Relaxed structures from a DFT study of Cr on In's site in InP (F-43m)

They can include metastable forms and reference structures, such as a clean host or a free molecule. Learned potentials proposed many of the starting structures, and made any amorphous part.

A periodic cell (CrIn107P108, charge -1, net moment 4 μB), relaxed in HSE06:
216
Lattice="0 0 17.7201 0 17.7203 0 -17.7203 0 0" pbc="T T T"
In -11.818 0 0.001
In -5.902 0 -0.001
Cr 0 0 0.006
In -14.755 2.966 0.014
In -8.86 2.953 0
In -5.914 5.914 0.001
In 0 5.902 -0.001
In -14.767 8.86 0
In -8.861 8.861 0
In -2.953 8.86 0
In -11.807 11.807 0.002
In 0 11.818 0.001
In -8.86 14.767 0
In -2.966 14.755 0.014
P -16.255 1.451 1.363
P -1.451 16.254 1.363
P -10.335 1.477 1.478
P -4.431 1.481 1.472
P -13.272 4.448 1.48
P -7.384 4.43 1.479
P -1.481 4.431 1.472
P -16.243 7.384 1.478
P -10.332 7.387 1.48
P -4.43 7.384 1.479
P -13.289 10.335 1.48
P -7.387 10.332 1.48
P -1.477 10.335 1.478
P -16.238 13.284 1.477
P -10.335 13.289 1.48
P -4.448 13.272 1.48
P -13.284 16.239 1.477
P -7.384 16.243 1.478
In -14.797 0.033 2.89
In -17.685 2.915 2.882
In -0.033 14.797 2.89
In -2.915 17.685 2.882
In -8.86 0 2.954
In -5.903 2.946 2.951
In -11.816 2.953 2.955
In -14.767 5.904 2.955
In -8.86 5.904 2.956
In -2.946 5.903 2.951
In -11.815 8.859 2.957
In -5.904 8.86 2.956
In 0 8.86 2.954
In -14.772 11.814 2.953
In -8.859 11.815 2.957
In -2.953 11.816 2.955
In -11.814 14.772 2.953
In -5.904 14.767 2.955
P -13.3 1.47 4.414
P -7.383 1.476 4.434
P -1.468 1.468 4.385
P -16.251 4.415 4.409
P -10.336 4.429 4.435
P -4.427 4.427 4.428
P -13.292 7.384 4.435
P -7.382 7.382 4.433
P -1.476 7.383 4.434
P -16.244 10.335 4.435
P -10.338 10.338 4.434
P -4.429 10.336 4.435
P -13.292 13.292 4.429
P -7.384 13.292 4.435
P -1.47 13.3 4.414
P -16.25 16.25 4.388
P -10.335 16.244 4.435
P -4.415 16.251 4.409
In -11.825 0.003 5.899
In 0.001 -0.001 5.875
In -14.771 2.949 5.893
In -8.861 2.95 5.911
In -2.936 2.936 5.878
In -17.717 5.893 5.896
In -11.816 5.903 5.91
In -5.902 5.902 5.906
In -14.77 8.859 5.912
In -8.86 8.86 5.908
In -2.95 8.861 5.911
In -11.818 11.818 5.908
In -5.903 11.816 5.91
In -0.003 11.825 5.899
In -14.783 14.783 5.881
In -8.859 14.77 5.912
In -2.949 14.771 5.893
In -5.893 17.717 5.896
P -16.248 1.472 7.373
P -10.343 1.474 7.384
P -4.418 1.475 7.375
P -13.296 4.424 7.381
P -7.381 4.427 7.385
P -1.475 4.418 7.375
P -16.247 7.375 7.384
P -10.338 7.383 7.385
P -4.427 7.381 7.385
P -13.293 10.34 7.387
P -7.383 10.338 7.385
P -1.474 10.343 7.385
P -16.245 13.301 7.377
P -10.34 13.293 7.387
P -4.424 13.296 7.381
P -13.301 16.245 7.377
P -7.375 16.247 7.384
P -1.472 16.248 7.373
In -14.776 0 8.86
In -8.861 0 8.86
In -2.944 0 8.86
In -11.823 2.948 8.864
In -5.897 2.948 8.855
In 0 2.944 8.86
In -14.772 5.897 8.864
In -8.86 5.904 8.86
In -2.948 5.897 8.855
In -11.816 8.86 8.86
In -5.904 8.86 8.86
In 0 8.861 8.86
In -14.773 11.824 8.858
In -8.86 11.816 8.86
In -2.948 11.823 8.864
In -11.824 14.773 8.858
In -5.897 14.772 8.864
In 0 14.776 8.86
P -13.301 1.475 10.344
P -7.377 1.474 10.335
P -1.472 1.472 10.347
P -16.245 4.419 10.344
P -10.34 4.428 10.334
P -4.424 4.424 10.337
P -13.293 7.381 10.334
P -7.383 7.383 10.335
P -1.474 7.377 10.335
P -16.247 10.346 10.338
P -10.338 10.338 10.336
P -4.428 10.34 10.334
P -13.298 13.298 10.341
P -7.381 13.293 10.334
P -1.475 13.301 10.344
P -16.249 16.249 10.347
P -10.346 16.247 10.338
P -4.419 16.245 10.344
In -5.896 0.003 11.821
In -0.001 0.001 11.845
In -14.783 2.937 11.84
In -2.95 2.95 11.827
In -8.859 2.95 11.808
In -11.818 5.903 11.813
In -5.904 5.904 11.81
In -0.003 5.896 11.821
In -14.771 8.862 11.809
In -8.861 8.861 11.812
In -2.95 8.859 11.808
In -17.717 11.829 11.825
In -11.817 11.817 11.811
In -5.903 11.818 11.813
In -14.773 14.773 11.83
In -8.862 14.771 11.809
In -2.937 14.783 11.84
In -11.829 17.717 11.825
P -16.252 1.471 13.332
P -10.336 1.476 13.286
P -4.421 1.47 13.305
P -13.292 4.429 13.291
P -7.385 4.429 13.285
P -1.47 4.421 13.305
P -16.244 7.384 13.285
P -10.339 7.383 13.287
P -4.429 7.385 13.285
P -13.293 10.338 13.286
P -7.383 10.339 13.287
P -1.476 10.336 13.285
P -16.254 13.308 13.313
P -10.338 13.293 13.286
P -4.429 13.292 13.291
P -7.384 16.244 13.285
P -13.308 16.254 13.313
P -1.471 16.252 13.332
In -8.86 0 14.766
In -2.923 0.037 14.83
In -11.815 2.948 14.767
In -0.037 2.923 14.83
In -5.904 2.954 14.764
In -14.773 5.905 14.768
In -8.86 5.906 14.763
In -2.954 5.904 14.764
In -11.816 8.862 14.764
In -5.906 8.86 14.763
In 0 8.86 14.766
In -14.768 11.818 14.767
In -8.862 11.816 14.764
In -2.948 11.815 14.767
In -17.691 14.807 14.84
In -11.818 14.768 14.767
In -5.905 14.773 14.768
In -14.807 17.691 14.84
P -13.285 1.483 16.246
P -7.384 1.477 16.242
P -16.239 4.434 16.244
P -10.335 4.431 16.24
P -4.448 4.448 16.24
P -13.29 7.385 16.24
P -7.388 7.388 16.24
P -1.477 7.384 16.242
P -16.244 10.336 16.242
P -10.334 10.334 16.24
P -4.431 10.335 16.24
P -13.276 13.276 16.243
P -7.385 13.29 16.24
P -1.483 13.285 16.246
P -10.336 16.244 16.242
P -4.434 16.239 16.244
P -1.457 1.457 16.345
P -16.27 16.27 16.369
In -2.962 2.962 17.7
In -11.806 5.915 17.718
In -5.915 11.806 17.718
In -14.757 14.757 17.711

A periodic cell (CrIn107P108, net moment 3 μB), relaxed in HSE06:
216
Lattice="0 0 17.7201 0 17.7203 0 -17.7203 0 0" pbc="T T T"
In -8.86 2.952 0
In -11.831 5.888 0.001
In -5.91 5.91 -0.001
In -14.768 8.858 0.002
In -8.863 8.863 0.002
In -2.952 8.86 0
In -17.715 11.813 0.005
In -11.818 11.818 0.004
In -5.888 11.832 0.001
In -14.774 14.775 0.018
In -8.858 14.768 0.002
In -11.812 17.715 0.005
P -16.319 1.329 1.399
P -1.33 16.322 1.397
P -10.335 1.475 1.477
P -4.42 1.479 1.466
P -13.322 4.396 1.467
P -7.381 4.428 1.476
P -1.478 4.419 1.466
P -16.245 7.38 1.475
P -10.344 7.372 1.472
P -4.427 7.381 1.476
P -13.287 10.331 1.478
P -7.372 10.344 1.472
P -1.475 10.336 1.477
P -16.234 13.278 1.486
P -10.331 13.287 1.478
P -4.396 13.323 1.467
P -13.277 16.234 1.486
P -7.38 16.245 1.475
In -2.903 0.003 2.902
In -11.822 2.946 2.949
In -5.899 2.949 2.949
In -0.002 2.902 2.902
In -14.773 5.895 2.948
In -2.949 5.899 2.948
In -2.946 11.822 2.949
In -17.702 14.781 2.939
In -5.895 14.773 2.948
In -14.778 17.702 2.94
In -8.858 -0.001 2.953
In -8.861 5.903 2.951
In -11.812 8.853 2.954
In -5.902 8.861 2.951
In 0.002 8.858 2.953
In -14.76 11.804 2.961
In -8.853 11.812 2.954
In -11.804 14.76 2.961
P -13.302 1.467 4.418
P -7.379 1.475 4.426
P -1.47 1.47 4.426
P -16.254 4.395 4.397
P -10.342 4.425 4.425
P -4.428 4.428 4.427
P -13.295 7.374 4.426
P -7.383 7.383 4.426
P -1.475 7.379 4.426
P -16.242 10.332 4.433
P -10.334 10.334 4.429
P -4.424 10.342 4.425
P -13.285 13.285 4.436
P -7.374 13.295 4.426
P -1.466 13.303 4.417
P -16.234 16.235 4.441
P -10.331 16.242 4.433
P -4.395 16.254 4.397
In -5.887 -0.001 5.888
In -14.771 2.946 5.898
In -8.862 2.95 5.903
In -2.95 2.95 5.9
In -11.815 5.902 5.905
In -5.906 5.906 5.903
In 0.001 5.887 5.888
In -14.767 8.853 5.908
In -8.858 8.858 5.906
In -2.949 8.862 5.902
In -17.716 11.821 5.9
In -11.809 11.809 5.911
In -5.902 11.815 5.905
In -14.76 14.76 5.915
In -8.853 14.767 5.908
In -2.946 14.772 5.898
In -17.715 17.715 5.907
In -11.82 17.717 5.901
P -16.243 1.475 7.384
P -10.342 1.474 7.379
P -4.426 1.475 7.38
P -13.296 4.424 7.378
P -7.386 4.43 7.379
P -1.475 4.426 7.38
P -16.248 7.372 7.377
P -10.339 7.382 7.381
P -4.429 7.386 7.378
P -13.292 10.334 7.386
P -7.382 10.339 7.381
P -1.474 10.342 7.378
P -16.242 13.288 7.388
P -10.334 13.292 7.386
P -4.424 13.296 7.378
P -13.288 16.242 7.388
P -7.372 16.248 7.377
P -1.475 16.243 7.384
In -14.768 -0.002 8.862
In -8.863 -0.002 8.857
In -2.951 0 8.861
In -11.819 2.949 8.859
In -5.909 2.952 8.854
In 0 2.951 8.861
In -14.77 5.902 8.86
In -8.862 5.906 8.858
In -2.952 5.909 8.854
In -11.814 8.858 8.862
In -5.906 8.862 8.858
In 0.002 8.863 8.857
In -14.767 11.812 8.867
In -8.858 11.814 8.862
In -2.949 11.819 8.859
In -11.812 14.767 8.867
In -5.902 14.77 8.86
In 0.002 14.768 8.862
P -13.295 1.475 10.342
P -7.387 1.477 10.333
P -1.478 1.478 10.338
P -16.245 4.426 10.34
P -10.342 4.43 10.334
P -4.433 4.434 10.33
P -13.295 7.383 10.337
P -7.386 7.386 10.334
P -1.477 7.387 10.333
P -16.248 10.344 10.348
P -10.339 10.339 10.338
P -4.429 10.342 10.334
P -13.294 13.295 10.346
P -7.382 13.295 10.337
P -1.475 13.295 10.342
P -16.245 16.245 10.341
P -10.344 16.248 10.348
P -4.426 16.245 10.34
In -11.832 -0.001 11.832
In -5.909 0.002 11.811
In -0.002 0.002 11.818
In -14.773 2.948 11.823
In -8.866 2.952 11.811
In -2.958 2.958 11.809
In -11.818 5.906 11.814
In -5.909 5.909 11.811
In -0.002 5.908 11.812
In -14.77 8.86 11.818
In -8.862 8.862 11.814
In -2.952 8.866 11.811
In -11.815 11.815 11.818
In -5.906 11.818 11.814
In 0.001 11.832 11.832
In -14.772 14.772 11.825
In -8.86 14.77 11.817
In -2.948 14.773 11.823
P -16.255 1.477 13.304
P -10.34 1.475 13.293
P -4.436 1.484 13.284
P -13.293 4.427 13.293
P -7.391 4.434 13.286
P -1.484 4.435 13.285
P -16.245 7.38 13.293
P -10.342 7.386 13.29
P -4.434 7.391 13.286
P -13.296 10.341 13.295
P -7.386 10.342 13.29
P -1.475 10.34 13.294
P -16.253 13.323 13.325
P -10.341 13.296 13.295
P -4.427 13.293 13.293
P -7.38 16.245 13.293
P -13.322 16.253 13.324
P -1.477 16.255 13.303
In -14.815 0.001 14.819
In -8.86 0 14.768
In -2.951 0.028 14.772
In -11.819 2.95 14.77
In -0.028 2.949 14.773
In -5.912 2.959 14.762
In -14.773 5.898 14.772
In -8.866 5.909 14.768
In -2.958 5.912 14.762
In -11.818 8.861 14.77
In -5.909 8.866 14.768
In 0 8.86 14.768
In -14.771 11.821 14.774
In -8.861 11.818 14.77
In -2.95 11.819 14.77
In -11.821 14.771 14.774
In -5.899 14.772 14.771
In -0.001 14.816 14.819
P -7.383 1.478 16.242
P -16.255 4.419 16.243
P -10.34 4.427 16.245
P -4.438 4.438 16.235
P -13.294 7.378 16.245
P -7.387 7.388 16.243
P -1.478 7.383 16.242
P -16.243 10.336 16.245
P -10.341 10.341 16.246
P -4.426 10.34 16.245
P -7.378 13.294 16.245
P -10.335 16.243 16.245
P -4.42 16.255 16.242
P -1.452 1.449 16.277
P -13.292 1.47 16.25
P -13.3 13.3 16.253
P -1.47 13.293 16.25
P -16.315 16.316 16.394
In -5.904 0.002 17.718
Cr -0.035 0.038 17.678
In -14.815 2.903 17.718
In -2.954 2.953 17.694
In -0.002 5.903 17.718
In -2.903 14.816 17.717

A periodic cell (CrIn107P108, charge +1, net moment 2 μB), relaxed in HSE06:
216
Lattice="0 0 17.7201 0 17.7203 0 -17.7203 0 0" pbc="T T T"
In -11.804 0 0.001
In -5.917 0 0
In -2.928 2.928 0.022
In -8.86 2.953 0
In -5.892 5.892 0.001
In 0 5.917 0
In -14.767 8.861 0
In -8.86 8.86 -0.001
In -2.953 8.86 0
In -11.827 11.827 0.002
In 0 11.804 0.001
In -14.791 14.791 0.019
In -8.861 14.767 0
Cr -17.714 17.713 0.007
P -16.352 1.374 1.368
P -1.374 16.352 1.369
P -10.335 1.477 1.477
P -4.434 1.474 1.474
P -13.317 4.404 1.472
P -7.382 4.428 1.475
P -1.474 4.434 1.474
P -16.243 7.386 1.477
P -10.344 7.376 1.473
P -4.428 7.382 1.475
P -13.292 10.339 1.475
P -7.376 10.345 1.473
P -1.477 10.335 1.477
P -16.247 13.288 1.473
P -10.339 13.293 1.475
P -4.404 13.316 1.472
P -13.288 16.247 1.474
P -7.386 16.243 1.477
In -2.933 0.023 2.932
In -11.818 2.949 2.949
In -0.023 2.933 2.931
In -14.771 5.904 2.949
In -2.949 11.817 2.949
In -17.701 14.791 2.93
In -5.904 14.771 2.949
In -14.791 17.701 2.929
In -8.861 0 2.954
In -5.91 2.958 2.957
In -8.862 5.906 2.952
In -2.958 5.911 2.957
In -11.814 8.859 2.952
In -5.906 8.862 2.952
In 0 8.861 2.954
In -14.763 11.812 2.957
In -8.859 11.815 2.952
In -11.811 14.764 2.957
P -13.317 1.472 4.403
P -7.382 1.475 4.428
P -1.474 1.474 4.434
P -16.248 4.404 4.403
P -10.341 4.426 4.426
P -4.43 4.43 4.43
P -13.294 7.379 4.426
P -7.384 7.384 4.428
P -1.475 7.382 4.428
P -16.245 10.339 4.428
P -10.337 10.337 4.428
P -4.426 10.342 4.426
P -13.29 13.29 4.43
P -7.379 13.294 4.426
P -1.472 13.317 4.403
P -16.247 16.247 4.432
P -10.339 16.245 4.428
P -4.404 16.248 4.404
In -11.827 -0.001 5.893
In -5.894 0.003 5.894
In 0.001 0 5.916
In -14.771 2.949 5.903
In -8.862 2.952 5.907
In -2.958 2.958 5.91
In -11.815 5.906 5.905
In -5.909 5.909 5.909
In -0.002 5.894 5.894
In -14.769 8.859 5.906
In -8.86 8.86 5.907
In -2.952 8.862 5.906
In -11.812 11.812 5.908
In -5.906 11.815 5.906
In 0.002 11.827 5.893
In -14.763 14.764 5.909
In -8.859 14.769 5.906
In -2.949 14.771 5.903
P -16.243 1.477 7.385
P -10.344 1.472 7.376
P -4.428 1.475 7.382
P -13.294 4.426 7.379
P -7.384 4.428 7.384
P -1.475 4.428 7.382
P -16.247 7.376 7.376
P -10.338 7.383 7.382
P -4.428 7.384 7.384
P -13.292 10.337 7.383
P -7.382 10.338 7.382
P -1.472 10.344 7.376
P -16.245 13.293 7.381
P -10.337 13.293 7.383
P -4.426 13.294 7.379
P -13.292 16.245 7.381
P -7.376 16.247 7.376
P -1.477 16.244 7.385
In -14.767 0 8.86
In -8.86 0.001 8.86
In -2.953 0 8.86
In -11.814 2.952 8.858
In -5.906 2.952 8.862
In 0 2.953 8.86
In -14.769 5.906 8.859
In -8.86 5.907 8.86
In -2.952 5.906 8.862
In -11.814 8.86 8.86
In -5.907 8.86 8.86
In -0.001 8.86 8.86
In -14.769 11.815 8.861
In -8.86 11.814 8.86
In -2.952 11.814 8.858
In -11.814 14.769 8.861
In -5.906 14.769 8.859
In 0 14.767 8.86
P -13.292 1.475 10.338
P -7.375 1.472 10.345
P -1.477 1.477 10.335
P -16.245 4.428 10.338
P -10.336 4.428 10.337
P -4.425 4.426 10.342
P -13.293 7.384 10.336
P -7.382 7.382 10.338
P -1.472 7.375 10.345
P -16.247 10.345 10.344
P -10.338 10.338 10.338
P -4.428 10.337 10.337
P -13.294 13.294 10.341
P -7.384 13.292 10.336
P -1.475 13.292 10.338
P -16.243 16.243 10.335
P -10.344 16.247 10.344
P -4.428 16.245 10.338
In -11.826 0.003 11.826
In -5.892 -0.001 11.828
In 0 0 11.803
In -2.949 2.949 11.819
In -14.763 2.958 11.81
In -8.858 2.952 11.814
In -11.812 5.909 11.811
In -5.905 5.906 11.815
In 0.001 5.892 11.828
In -14.769 8.862 11.814
In -8.86 8.86 11.813
In -2.952 8.858 11.814
In -11.815 11.815 11.814
In -5.909 11.812 11.811
In -0.002 11.826 11.826
In -14.771 14.771 11.817
In -8.862 14.769 11.814
In -2.958 14.763 11.81
P -16.247 1.474 13.286
P -10.338 1.475 13.292
P -4.401 1.471 13.319
P -13.29 4.43 13.29
P -7.378 4.426 13.295
P -1.47 4.401 13.319
P -16.245 7.382 13.292
P -10.337 7.384 13.293
P -4.425 7.378 13.295
P -13.294 10.341 13.294
P -7.384 10.336 13.292
P -1.475 10.339 13.292
P -16.248 13.317 13.316
P -10.341 13.294 13.294
P -4.43 13.29 13.29
P -13.317 16.248 13.316
P -7.382 16.245 13.292
P -1.474 16.247 13.286
In -14.789 0.023 14.787
In -8.86 0 14.767
In -17.698 2.928 14.793
In -5.901 2.949 14.771
In -11.81 2.958 14.762
In -14.763 5.911 14.762
In -8.858 5.906 14.768
In -2.949 5.901 14.771
In -11.814 8.862 14.768
In -5.906 8.858 14.768
In 0 8.86 14.767
In -14.771 11.818 14.771
In -8.862 11.814 14.768
In -2.958 11.811 14.762
In -11.817 14.771 14.771
In -5.91 14.763 14.762
In -0.023 14.789 14.787
In -2.927 17.699 14.793
P -13.286 1.474 16.246
P -7.385 1.477 16.243
P -16.247 4.434 16.246
P -10.338 4.428 16.245
P -4.401 4.401 16.25
P -13.292 7.382 16.245
P -7.375 7.375 16.248
P -1.477 7.385 16.243
P -16.243 10.336 16.243
P -10.344 10.344 16.248
P -4.428 10.338 16.245
P -13.317 13.317 16.248
P -7.382 13.292 16.245
P -1.474 13.287 16.246
P -10.335 16.243 16.243
P -4.434 16.247 16.246
P -16.352 16.352 16.346
P -1.359 1.36 16.36
In -14.789 2.933 17.697
In -11.826 5.894 17.718
In -5.894 11.826 17.718
In -2.933 14.789 17.697

A periodic cell (CrIn107P108, charge +1, net moment 2 μB), relaxed in HSE06:
216
Lattice="0 0 17.7201 0 17.7203 0 -17.7203 0 0" pbc="T T T"
In -11.804 0 0
In -5.917 0 0
In -2.928 2.928 0.022
In -8.86 2.954 0
In -5.893 5.893 0.001
In 0 5.918 0
In -14.767 8.861 0
In -8.86 8.86 -0.001
In -2.954 8.861 0
In -11.827 11.827 0.001
In 0 11.804 0
In -14.791 14.791 0.019
In -8.861 14.767 0
Cr -17.714 17.714 0.006
P -16.352 1.374 1.368
P -1.374 16.352 1.368
P -10.336 1.477 1.477
P -4.434 1.474 1.473
P -13.317 4.404 1.472
P -7.382 4.429 1.475
P -1.474 4.435 1.473
P -16.244 7.386 1.477
P -10.345 7.377 1.473
P -4.428 7.382 1.475
P -13.293 10.339 1.475
P -7.376 10.345 1.473
P -1.477 10.336 1.477
P -16.247 13.288 1.473
P -10.339 13.293 1.475
P -4.404 13.317 1.472
P -13.288 16.247 1.473
P -7.386 16.244 1.477
In -2.933 0.023 2.931
In -11.818 2.949 2.949
In -0.023 2.933 2.931
In -14.771 5.904 2.949
In -2.949 11.818 2.949
In -17.701 14.791 2.929
In -5.904 14.771 2.949
In -14.791 17.701 2.929
In -8.861 0 2.953
In -5.911 2.958 2.957
In -8.862 5.907 2.951
In -2.958 5.911 2.957
In -11.815 8.86 2.951
In -5.906 8.862 2.951
In 0 8.861 2.953
In -14.764 11.812 2.957
In -8.86 11.815 2.951
In -11.812 14.764 2.957
P -13.317 1.472 4.403
P -7.382 1.476 4.428
P -1.474 1.474 4.433
P -16.248 4.404 4.403
P -10.342 4.426 4.426
P -4.43 4.431 4.43
P -13.294 7.38 4.426
P -7.384 7.384 4.428
P -1.475 7.382 4.428
P -16.245 10.339 4.427
P -10.337 10.337 4.428
P -4.426 10.342 4.426
P -13.29 13.291 4.43
P -7.38 13.295 4.426
P -1.472 13.317 4.403
P -16.247 16.247 4.432
P -10.339 16.245 4.428
P -4.404 16.248 4.403
In -11.827 -0.001 5.893
In -5.894 0.003 5.894
In 0 0 5.916
In -14.771 2.949 5.903
In -8.862 2.952 5.906
In -2.958 2.958 5.909
In -11.815 5.906 5.905
In -5.909 5.909 5.908
In -0.003 5.894 5.894
In -14.769 8.86 5.906
In -8.861 8.861 5.906
In -2.952 8.862 5.906
In -11.812 11.812 5.908
In -5.906 11.815 5.905
In 0.001 11.827 5.893
In -14.764 14.764 5.908
In -8.86 14.769 5.906
In -2.949 14.772 5.903
P -16.243 1.477 7.385
P -10.344 1.472 7.376
P -4.428 1.476 7.382
P -13.294 4.426 7.378
P -7.384 4.428 7.384
P -1.475 4.429 7.382
P -16.247 7.377 7.375
P -10.338 7.383 7.382
P -4.428 7.384 7.384
P -13.293 10.337 7.383
P -7.383 10.338 7.382
P -1.472 10.345 7.376
P -16.245 13.293 7.381
P -10.337 13.293 7.383
P -4.426 13.295 7.379
P -13.293 16.245 7.381
P -7.376 16.248 7.376
P -1.477 16.244 7.385
In -14.767 0 8.859
In -8.86 0.001 8.86
In -2.954 0 8.86
In -11.814 2.952 8.858
In -5.906 2.952 8.862
In 0 2.954 8.86
In -14.769 5.907 8.858
In -8.86 5.907 8.86
In -2.952 5.907 8.862
In -11.814 8.861 8.86
In -5.907 8.86 8.86
In -0.001 8.86 8.86
In -14.769 11.815 8.861
In -8.861 11.814 8.86
In -2.952 11.814 8.858
In -11.815 14.769 8.861
In -5.906 14.769 8.858
In 0 14.767 8.859
P -13.292 1.476 10.338
P -7.375 1.472 10.345
P -1.477 1.478 10.335
P -16.245 4.429 10.338
P -10.337 4.428 10.336
P -4.426 4.426 10.342
P -13.293 7.384 10.336
P -7.382 7.383 10.338
P -1.472 7.376 10.345
P -16.247 10.345 10.344
P -10.338 10.338 10.337
P -4.428 10.337 10.336
P -13.294 13.295 10.341
P -7.384 13.293 10.336
P -1.475 13.293 10.338
P -16.243 16.244 10.335
P -10.345 16.248 10.344
P -4.428 16.246 10.338
In -11.826 0.003 11.826
In -5.893 -0.001 11.827
In 0 0 11.803
In -2.949 2.949 11.818
In -14.763 2.958 11.81
In -8.858 2.952 11.814
In -11.812 5.909 11.811
In -5.906 5.906 11.814
In 0.001 5.893 11.827
In -14.769 8.862 11.814
In -8.86 8.86 11.813
In -2.952 8.858 11.814
In -11.815 11.815 11.814
In -5.909 11.812 11.811
In -0.003 11.827 11.826
In -14.771 14.772 11.816
In -8.862 14.769 11.814
In -2.958 14.763 11.81
P -16.247 1.474 13.286
P -10.339 1.476 13.292
P -4.401 1.471 13.319
P -13.29 4.431 13.29
P -7.378 4.426 13.294
P -1.471 4.401 13.319
P -16.245 7.382 13.292
P -10.337 7.384 13.292
P -4.426 7.379 13.294
P -13.295 10.342 13.294
P -7.384 10.337 13.292
P -1.475 10.339 13.292
P -16.248 13.317 13.316
P -10.342 13.295 13.294
P -4.43 13.291 13.29
P -13.317 16.249 13.316
P -7.382 16.246 13.292
P -1.474 16.247 13.286
In -14.789 0.024 14.787
In -8.86 0 14.766
In -17.698 2.928 14.792
In -5.902 2.949 14.771
In -11.811 2.958 14.762
In -14.763 5.911 14.762
In -8.858 5.907 14.768
In -2.949 5.902 14.771
In -11.814 8.862 14.768
In -5.906 8.858 14.768
In 0 8.861 14.766
In -14.771 11.818 14.771
In -8.862 11.814 14.768
In -2.958 11.811 14.762
In -11.818 14.772 14.771
In -5.911 14.763 14.762
In -0.023 14.789 14.787
In -2.928 17.699 14.792
P -13.287 1.474 16.246
P -7.385 1.478 16.243
P -16.247 4.435 16.246
P -10.339 4.429 16.245
P -4.401 4.401 16.249
P -13.292 7.382 16.245
P -7.375 7.376 16.248
P -1.477 7.385 16.243
P -16.244 10.336 16.243
P -10.344 10.345 16.248
P -4.428 10.339 16.245
P -13.317 13.318 16.248
P -7.382 13.293 16.245
P -1.474 13.287 16.246
P -10.336 16.244 16.243
P -4.434 16.247 16.246
P -16.352 16.353 16.346
P -1.36 1.36 16.36
In -14.789 2.933 17.697
In -11.826 5.894 17.717
In -5.894 11.827 17.717
In -2.933 14.789 17.697
